{"formula": "free-standing rutile (P42/mnm) SnO2(110) slab with 5 cation layers", "case": "before adsorption", "xc": "r2SCAN+rVV10", "remark": "not checked against measurements", "spacing between cation layers 1 and 2 (counted from the surface, mean of both faces) [Å]": 3.401, "spacing between cation layers 2 and 3 (counted from the surface, mean of both faces) [Å]": 3.356}
{"formula": "a-InGaZnO4 (cooling rate 270 K/ps)", "case": "O atom (bonded to 2 In and 2 Zn at 1.96 to 2.24 Å), sample 4, generated by quenching, no defect introduced", "xc": "LAK on r2SCAN geometries", "remark": "such values missed their lab check; a learned potential made the glass", "quadrupole coupling C_Q of ¹⁷O [MHz]": 2.09}
{"formula": "bare monoclinic HfO2(-111)", "case": "ordered monolayer of the carboxylic acid C19H38O2 (R-COOH → RCOO* + H*, R = octadecyl, H* on a surface anion), 4.58 molecules per nm², 2 per cell", "xc": "rev-vdW-DF2", "remark": "not checked against measurements", "reaction energy per molecule (from the uncoated surface and the gas, negative if favourable) [eV]": -3.48, "reaction energy per area (from the uncoated surface and the gas, negative if favourable) [eV/nm²]": -15.9}
{"formula": "amorphous WO3 with an OH density of 4.1 nm⁻², as a model of native W oxide", "case": "tetrakis(dimethylamido)hafnium adsorbed on a full inhibitor layer of bis(dimethylamino)dimethylsilane (bound by SiMe2(NMe2)2 + 2 H* → SiC4H13N* + C2H7N; 2.0 per nm²), surface cell area 1.46 nm², p = 10 Pa", "xc": "transition-state theory on ωB97M-V//r2SCAN+rVV10", "remark": "not checked against measurements; one patch of a glass that a learned potential made; other bonds change too; with estimated vibrations", "log10 of the equilibrium fractional coverage by the intact molecule, ignoring reactions (250 °C)": -7.9}
{"formula": "hexagonal cadmium selenide", "case": "substitutional boron on the cadmium site", "xc": "HSE06", "distance from the B atom to its nearest neighbour, Se (charge +1) [Å]": 2.12, "displacement of the B atom from the lattice site (charge +1) [Å]": 0.01}
{"formula": "Rh", "sg": "Fm-3m", "case": "Mo on Rh's site at the intrinsic stacking fault on (111)", "xc": "r2SCAN", "remark": "not checked against measurements", "segregation energy (on the site nearest the fault plane, negative if bound) [eV]": -0.170}
{"formula": "InAs", "sg": "F-43m", "case": "Sc on In's site at the intrinsic stacking fault on (111), charge 0", "xc": "HSE06 on r2SCAN geometries (VASP)", "remark": "not checked against measurements", "segregation energy (on the site nearest the fault plane, negative if bound) [eV]": -0.064}
{"formula": "shorted BaTiO3 FeCAP (P4mm phase, (001) orientation) with RuO2-terminated SrRuO3(001) on both sides", "case": "ferroelectric thickness 17 cation layers, BaO terminal planes, -3% strain along both in-plane axes, cubic perovskite SrRuO3 contacts strained to match the film, ideally abrupt interfaces, one domain", "xc": "TASK on r2SCAN+rVV10 geometries", "remark": "the same calculation in HSE06 missed its lab check; sensitive to the k-mesh; sensitive to spin; carriers spilled into the film in r2SCAN+rVV10, so barriers and fields reflect a pinned band edge, not the interface", "electron barrier (interface that the polarization points away from) [eV]": 1.54, "electron barrier (interface that the polarization points toward) [eV]": -0.04, "hole barrier (interface that the polarization points away from) [eV]": 1.15, "hole barrier (interface that the polarization points toward) [eV]": 2.73}
{"formula": "zinc blende AlN doped with 4.17% Sc on the cation sites", "case": "fully relaxed Al46Sc2N48 supercell, one special quasi-random structure", "xc": "r2SCAN+rVV10", "mean Bader charge of Al [e]": 2.49, "mean Bader charge of Sc [e]": 1.87, "mean Bader charge of N [e]": -2.46}
{"formula": "three-Ga-backed N dangling-bond trap near the Al2SiO5-on-GaN(0001) interface", "case": "N-polar GaN(000-1) in contact with Al2SiO5, site in GaN 1.2 Å from interface 2, electron chemical potential at the GaN VBM, H2 molecules as reservoir", "xc": "r2SCAN", "remark": "one site in one model; not checked against measurements", "formation energy from the H-passivated site (charge +1) [eV]": 2.16, "formation energy from the H-passivated site (charge 0) [eV]": 2.46, "formation energy from the H-passivated site (charge -1) [eV]": 3.59}
{"formula": "near-interfacial V_O defect containing 2 added H atoms, a-Al2O3 on a-InGaZn4O7", "case": "1.9 Å deep in a-Al2O3, measured from interface 1", "xc": "TASK", "remark": "one site in one model; the passivant doesn't stay bonded at the defect; its depth differs with its charge; the same calculation in HSE06 missed its lab check", "transition level above valence band of amorphous InGaZn4O7 (+4/+2) [eV]": 1.41}
{"formula": "formation of Ni(CO)3* and CO* from Ni(CO)4* on the Ni/Si-terminated (111) facet of NiSi already carrying 5.2 Si adatoms per nm²", "case": "A = 1.16 nm²", "xc": "r2SCAN+rVV10//rev-vdW-DF2", "remark": "this method puts whole depositions too far uphill; the surface itself rearranges; an adsorbed state may be short-lived", "reaction energy (each species adsorbed separately) [eV]": -0.97}
{"formula": "diamond cubic silicon", "sg": "Fd-3m", "case": "complex of substitutional antimony and carbon at an interstitial site, charge -1, Cs symmetry, local vibrational mode: the 2nd highest of 3", "xc": "RPBE at r2SCAN's lattice", "harmonic wavenumber (64-site cell, one k-point) [cm-1]": 813}
{"formula": "cobalt at the Σ5 (310)[001] symmetric tilt grain boundary in fcc copper", "case": "1 solute atom per 0.81 nm²", "xc": "RPBE", "remark": "only its sign in r2SCAN was checked against measurements", "Rice-Wang change in the work of separation per solute atom (negative if embrittling) (solute at its most stable site on either fracture surface) [eV]": -0.12}
{"formula": "hydroxylated MgO(111), with 13.1 bridging OH per nm²", "case": "band of the symmetric C-H stretch of CH3 bonded to Si (3 modes per cell) at the reacting site after the step O-H* + SiMe3(NMe2) → O-SiMe3* + HNMe2, simulation cell of 0.9 nm²", "xc": "rev-vdW-DF2", "remark": "such values missed their lab check in r2SCAN+rVV10; the product may have lower forms", "harmonic wavenumber (intensity-weighted mean) [cm-1]": 2913}
{"formula": "α-quartz SiO2(10-10) with 7.6 vicinal silanols per nm²", "case": "etch step (*O)3Si(OH) + HCl(g) → (*O)3SiCl + H2O(g) (HCl replacing OH), 1.31 nm² cell", "xc": "r2SCAN+rVV10", "calculated gap of the thin slab with its surface states (before the step) [eV]": 6.44, "calculated gap of the thin slab with its surface states (at the transition state) [eV]": 6.06, "calculated gap of the thin slab with its surface states (after the step, with any gaseous product gone) [eV]": 6.21}
{"formula": "gaseous GaMe2(OSiH3)⁻", "case": "doublet, anion of: dimethyl(siloxo)gallium", "xc": "ωB97X-D3(BJ)", "Ga-C distance (center to ligand) [Å]": 2.022, "Ga-O distance [Å]": 1.920, "C-Ga-C angle [degrees]": 114, "smallest C-Ga-O angle [degrees]": 104, "largest C-Ga-O angle [degrees]": 105}
{"formula": "pentatitanium trisilicide (Ti5Si3)", "sg": "P6_3/mcm", "case": "substitutional O (O_Si) in the off-centre configuration", "xc": "r2SCAN", "remark": "not checked against measurements", "formation energy relative to that of O's most stable site (extreme Ti-rich limit, where a native defect costs no energy) [eV]": 1.96, "formation energy relative to that of O's most stable site (extreme Si-rich limit, where a native defect costs no energy) [eV]": 4.57, "formation energy relative to that of O's most stable site (chemical potentials midway between their two extremes) [eV]": 3.27}
{"formula": "GaAs", "sg": "F-43m", "case": "under a constant hydrostatic pressure of 8 GPa, in shear on (111) along [11-2], other stresses relaxed, stress and strain counted from the hydrostatic state", "xc": "r2SCAN", "strain enthalpy (at 1.4% shear strain) [meV/atom]": 0.5, "strain enthalpy (at 3.5% shear strain) [meV/atom]": 3.1, "strain enthalpy (at 7% shear strain) [meV/atom]": 11.8, "strain enthalpy (at 10.5% shear strain) [meV/atom]": 25.5, "strain enthalpy (at 14% shear strain) [meV/atom]": 43.3, "strain enthalpy (at 17.5% shear strain) [meV/atom]": 64.4}
{"formula": "Lu3Ru", "sg": "Pnma", "case": "r2SCAN-relaxed structure, c < a < b", "xc": "HSE06", "mean Fermi velocity [×10⁵ m/s]": 3.31}
{"formula": "amorphous In-Ga-Zn oxide (In:Ga:Zn = 10:1:1)", "case": "O atom (bonded to 2 In and 2 Zn; 3.44 Å from the defect) at an O vacancy holding two H (charge 0; as two H on metals; the missing O was bonded to 3 In and 1 Zn; nearest metals In at 2.1 Å, In at 2.2 Å, Zn at 2.3 Å, In at 3.1 Å and In at 3.2 Å)", "xc": "HSE06 on r2SCAN geometries", "remark": "such values missed their lab check; a learned potential made the glass", "quadrupole coupling C_Q of ¹⁷O [MHz]": 2.25}
{"formula": "bare molybdenum(110)", "case": "reaction Mo(NtBu)2(NMe2)2 → Mo(NtBu)(NMe2)2* + NtBu* (Mo(NtBu)2(NMe2)2 = bis(tert-butylimido)bis(dimethylamido)molybdenum) at a full inhibitor layer of butylphosphonic acid (bound by BuPO3H2 → PC4H10O3* + ½ H2; 5.9 per nm²), surface cell area 1.54 nm², p = 10 Pa", "xc": "transition-state theory on r2SCAN+rVV10", "remark": "not checked against measurements; a structure isn't fully relaxed; a surface atom is drawn up, over an unknown barrier; from a constrained structure, not a true saddle; its electronic state is in doubt; the final products' energy is unknown; with estimated vibrations", "log10 of the net rate per site in s⁻¹, ignoring competing reactions (150 °C)": -92.4, "log10 of the net rate per site in s⁻¹, ignoring competing reactions (250 °C)": -76.0, "log10 of the net rate per site in s⁻¹, ignoring competing reactions (350 °C)": -64.8}
{"formula": "the gas-phase ion-pair formation e⁻ + AlBr3(SMe2) → AlBr2(SMe2)⁺ + Br⁻ + e⁻", "xc": "r2SCAN-D4//ωB97X-D3(BJ)", "remark": "not checked against measurements", "thermochemical threshold energy at 0 K [eV]": 7.13}
{"formula": "breaking of the In-N bond in a cluster model of InN, In(OH)2(H2O)-NHIn(OH)2(H2O), on reaction with HCl in the aqueous phase", "case": "route starting with metal binding of the new group, in 1 M pre-associated etchant with 3 extra explicit solvent waters", "xc": "ωB97M-V/SMD//B3LYP-D4", "remark": "this method missed its lab check; no saddle was found, so a constrained structure stands in for it; includes the metal's uptake of water; the metal may hold too few waters; forms with a further bridge, which can be much lower, were left out", "electronic energy of the first transition state relative to the separated reactants (In-Cl forms) [kJ/mol]": -131.0}
{"formula": "SiF3N(CH3)2 dissociation into N(CH3)2 and SiF3 on the Si-terminated (011) surface of MnP-type RhSi (lattice axes b < a < c)", "xc": "harmonic transition-state theory on optB88-vdW//rev-vdW-DF2", "remark": "the same calculation in rev-vdW-DF2 missed its lab check on barriers", "log10 of the forward rate constant in s⁻¹ (200 °C)": 9.8, "log10 of the forward rate constant in s⁻¹ (300 °C)": 10.2, "log10 of the forward rate constant in s⁻¹ (400 °C)": 10.5, "log10 of the backward rate constant in s⁻¹ (300 °C, per site at unit coverages)": 3.5, "log10 of the reaction probability per collision from the gas (300 °C)": -0.4}
{"formula": "Ni13In9", "sg": "C2/m", "case": "r2SCAN structure, axes b < c < a", "xc": "r2SCAN with spin–orbit coupling + Boltzmann transport with a constant mean free path", "remark": "the same calculation in r2SCAN missed its lab check", "ordinary weak-field Hall coefficient at 295 K (negative if electron-like) (averaged over directions) [×10⁻¹⁰ m³/C]": -1.05}
{"formula": "gaseous SiH3(vinyl)", "case": "name: vinylsilane", "xc": "ωB97M-V//ωB97X-D3(BJ)", "change in the cation's energy on relaxing from the neutral's geometry [eV]": -0.49}
{"formula": "one rhenium atom on an unsupported 1T-phase PtSe2 monolayer with one selenium vacancy on the upper side", "xc": "r2SCAN+rVV10", "remark": "this method missed its lab check; a second code binds it more weakly; a lower state that displaces an atom of the sheet isn't counted", "binding energy (at its deepest site, against the free atom, positive if bound) [eV]": 5.48}
{"formula": "isolated H⁰–Os⁰ atom pair", "case": "lowest-lying state found, measured from the free-atom dissociation limit", "xc": "scalar-relativistic CCSD(T)", "remark": "not checked against measurements; lacks spin-orbit coupling, which matters here", "interaction energy (1 Å apart) [eV]": 6.080, "interaction energy (1.1 Å apart) [eV]": 2.156, "interaction energy (1.2 Å apart) [eV]": -0.221, "interaction energy (1.3 Å apart) [eV]": -1.603}
{"formula": "aqueous-phase Si-N cleavage by HF + AcOH in Si(OH)3-N(SiH3)2 (SiN cluster model)", "case": "associative mechanism, 3 additional explicit waters, preformed etchant complex at 1 mol/L", "xc": "ωB97M-V/C-PCM//B3LYP-D4", "remark": "this method missed its lab check; the change with temperature is unreliable; ωB97M-V's Si-N barriers are far below those from measured etch rates", "log10 of the Eyring rate per bond in s⁻¹ (80 °C, 1 mol/L of preassociated etchant)": 0.4}
{"formula": "isolated Nb⁰–Mo⁰ atom pair", "case": "lowest-lying state found, measured from the free-atom dissociation limit", "xc": "scalar-relativistic PBE0", "remark": "not checked against measurements", "interaction energy (1.3 Å apart) [eV]": 34.20, "interaction energy (1.4 Å apart) [eV]": 17.68, "interaction energy (1.5 Å apart) [eV]": 7.780, "interaction energy (1.6 Å apart) [eV]": 2.136, "interaction energy (1.8 Å apart) [eV]": -2.014, "interaction energy (2 Å apart) [eV]": -2.800}
{"formula": "Al3Sc", "sg": "Pm-3m", "case": "free-standing 1.89 nm thick (111) film, 8 atomic layers, with 3.5 O atoms/nm² adsorbed in an ordered layer on the top face, 300 K, current along [1-21]", "xc": "PBEsol on rescaled r2SCAN geometries", "remark": "not checked against measurements", "ballistic conductance per width [G₀/nm]": 8.23, "ballistic conductance per cross-sectional area [×10¹⁵ S/m²]": 0.339, "ratio to the bulk's ballistic conductance per area": 0.598, "ratio to the bulk's conductivity (at the same constant relaxation time)": 0.330, "ratio to the clean film's ballistic conductance (along the same crystal direction)": 0.913}